{"formula": "P-6m2 MoP(0001) on P63/mmc MoS2(0001)", "xc": "r2SCAN+rVV10", "shortest film–substrate distance [Å]": 2.42, "interface dipole potential [eV]": -0.610}
{"formula": "4H SiC(11-20) on Pnma Sr2Ge(100)", "xc": "r2SCAN+rVV10 with HSE06 band edges", "valence band offset (SiC relative to Sr2Ge) [eV]": -0.914, "conduction band offset (SiC relative to Sr2Ge) [eV]": 1.44}
{"formula": "Pm-3m FeCo(110) on P4/nmm AgLaOS(001)", "xc": "r2SCAN+rVV10 with HSE06 band edges", "remark": "this method failed a lab check: a barrier's change between two metals on one substrate", "barrier height Φ_Bn [eV]": 1.71, "barrier height Φ_Bp [eV]": 0.684}
{"formula": "MgAl2C2 (10-11) [P-3m1] grown on GdNbO4 (110) [C2/c]", "xc": "r2SCAN+rVV10 with HSE06 band edges", "remark": "4f levels left out", "valence band offset (MgAl2C2 relative to GdNbO4) [eV]": 3.90, "conduction band offset (MgAl2C2 relative to GdNbO4) [eV]": 1.24}
{"formula": "Ag (110) [Fm-3m] on top of La4O4Se3 (110) [Amm2]", "xc": "r2SCAN+rVV10", "remark": "this method failed a lab check: work of separation", "ideal work of separation (W_sep) [J/m^2]": 1.20}
{"formula": "KLaO2 (0001) [R-3m] on top of MgH2 (110) [P42/mnm]", "xc": "r2SCAN+rVV10", "ideal work of separation (W_sep) [J/m^2]": 0.194, "shortest film–substrate distance [Å]": 2.64, "interface dipole potential [eV]": -0.571}
{"formula": "junction between AlN and AlxGa1−xN (x = 0.875), pseudomorphic on Al0.9375Ga0.0625N(0001)", "xc": "HSE06 with spin–orbit coupling", "remark": "this method failed a lab check: barrier for holes", "valence band offset (AlN relative to Al0.875Ga0.125N) [eV]": -0.0483}
{"formula": "Ag (100) [Fm-3m] on top of W (100) [Im-3m], fit 2", "xc": "r2SCAN+rVV10", "ideal work of separation (W_sep) [J/m^2]": 2.74, "shortest film–substrate distance [Å]": 2.70, "Φ(Ag) − Φ(W) [eV]": -0.142}
{"formula": "Pm-3m ZrRu(100) on P42/mnm CrO2(100)", "xc": "r2SCAN+rVV10", "ideal work of separation (W_sep) [J/m^2]": 4.62, "shortest film–substrate distance [Å]": 1.93, "Φ(ZrRu) − Φ(CrO2) [eV]": -2.29}
{"formula": "NbSe2 (0001) [P63/mmc] on top of YSi2 (11-20) [P6/mmm]", "xc": "r2SCAN+rVV10", "ideal work of separation (W_sep) [J/m^2]": 0.899, "shortest film–substrate distance [Å]": 2.88, "Φ(NbSe2) − Φ(YSi2) [eV]": 2.04}
{"formula": "Al6La4O15", "sg": "C2/c", "xc": "r2SCAN", "incompressibility [GPa]": 87}
{"formula": "InSe (0001) [P-6m2] on top of CdS (111)A [F-43m]", "xc": "r2SCAN+rVV10", "ideal work of separation (W_sep) [J/m^2]": 0.374, "shortest film–substrate distance [Å]": 3.03, "interface dipole potential [eV]": -0.378}